DFT results

According to HSE06 on r²SCAN geometries, an H atom (neighbours Zn at 1.71 Å (which has 3 O), In at 1.80 Å (5 O); nearest O at 2.66 and 2.69 Å) at interstitial H (charge -1; as H on metal; nearest metals Zn at 1.7 Å, In at 1.8 Å, Zn at 2.9 Å, Ga at 3.2 Å and In at 3.4 Å) in a-InGaZnO<sub>4</sub> (cooling rate 270 K/ps) (remark: such values missed their lab check, which had only other elements; a learned potential made the glass; usually not the lowest form at this charge; includes a lasting rearrangement of the glass) has a C_Q(²H) of 0.091 MHz and an EFG asymmetry parameter η of 0.01.